First-principles data

PET-OMat-S (machine-learned potential) predicts that Co<sub>4</sub>TaHf<sub>2</sub>Ge<sub>2</sub>Si<sub>2</sub> (Imm2) has a bulk modulus of 182 GPa.
PET-OMat-S (machine-learned potential) gives Hg<sub>2</sub>Zn<sub>2</sub>Cd<sub>2</sub>S<sub>5</sub>Te (P1) a bulk modulus of 52 GPa.
WC predicts that Ti<sub>4</sub>CO<sub>3</sub> (Pm-3m) has a bulk modulus of 255 GPa.
PET-OMat-S (machine-learned potential) predicts that PtPd2Te3Se3 (P3m1) has a bulk modulus of 54 GPa.
PBEsol gives Nb2CoSi2 (C2/m) a bulk modulus of 219 GPa.
PBEsol predicts that FrAsSe<sub>3</sub> (P2<sub>1</sub>) has a bulk modulus of 14 GPa.
PBEsol gives La5RuSn2 (Pbam) a bulk modulus of 53 GPa.
r2SCAN predicts that Co<sub>5</sub>NiPt<sub>4</sub> (Cmmm) has a bulk modulus of 224 GPa.
HSE06 gives CdZnSr<sub>4</sub>Ge<sub>4</sub>O<sub>2</sub>S<sub>12</sub> (P-4) a bulk modulus of 44 GPa.
PET-OMAD-S (machine-learned potential) predicts that AuTa<sub>8</sub> (I4/mmm) has a bulk modulus of 190 GPa.
MACE-MPA-0 (machine-learned potential) gives CdZn3Se2Te2 (Cm) a bulk modulus of 46 GPa.
rVV10 gives ScHI<sub>2</sub> (R3m) a bulk modulus of 31 GPa.
r2SCAN gives NiCo<sub>4</sub> (I4/m) a bulk modulus of 214 GPa.
r2SCAN predicts that Rh<sub>9</sub>TaPu<sub>2</sub> (P-3m1) has a bulk modulus of 238 GPa.
PBEsol gives silver metasilicate (Pmmn) a bulk modulus of 116 GPa.
PBEsol predicts that FrCuAs (C2/m) has a bulk modulus of 23 GPa.
MACE-MPA-0+D3(BJ) (machine-learned potential) predicts that B2CS (I-42d) has a bulk modulus of 204 GPa.
PBEsol gives TiCuNi4 (R3m) a bulk modulus of 205 GPa.
MACE-MPA-0 (machine-learned potential) gives Mn2Fe10CoNi (Amm2) a bulk modulus of 127 GPa.
MACE-MPA-0 (machine-learned potential) gives Zn<sub>2</sub>SrRb<sub>2</sub>Se<sub>3</sub>S (Cm) a bulk modulus of 20 GPa.
rVV10 gives SnMgAt<sub>4</sub> (C2/m) a bulk modulus of 18 GPa.
r2SCAN predicts that Nb<sub>2</sub>Ta<sub>2</sub>Se<sub>3</sub>S<sub>3</sub> (Pm) has a bulk modulus of 76 GPa.
HSE06 predicts that monoclinic ordered In$_{0.5}$Ga$_{0.25}$Al$_{0.25}$P$_{0.5}$As$_{0.5}$ (C2) has a bulk modulus of 72 GPa.
EAM (force field) predicts that AgNi<sub>2</sub>Zr<sub>2</sub> (P4/mbm) has a bulk modulus of 134 GPa.
MACE-MPA-0 (machine-learned potential) predicts that NbTaLi<sub>6</sub>O<sub>8</sub> (P-1) has a bulk modulus of 97 GPa.
MACE-MPA-0 (machine-learned potential) predicts that Cu<sub>2</sub>Ge<sub>3</sub>O<sub>8</sub> (C2/m) (remark: not the ground state) has a bulk modulus of 129 GPa.
rVV10 gives ReWSSe<sub>3</sub> (Pmn2<sub>1</sub>) a bulk modulus of 52 GPa.
PET-OMat-S+D3(BJ) (machine-learned potential) predicts that In<sub>2</sub>Al<sub>2</sub>Ga<sub>4</sub>Te<sub>3</sub>SeS<sub>4</sub> (Cm) has a bulk modulus of 29 GPa.
SevenNet-l3i5 (machine-learned potential) predicts that CuTlF<sub>3</sub> (I4/mcm) has a bulk modulus of 36 GPa.
PET-OMat-S (machine-learned potential) gives Ir4SbAs3S4 (R3) a bulk modulus of 149 GPa.
r2SCAN gives NiTaSrAs<sub>2</sub> (F222) a bulk modulus of 79 GPa.
PET-OMat-S (machine-learned potential) predicts that CoRu<sub>4</sub>Mo (P-6m2) has a bulk modulus of 255 GPa.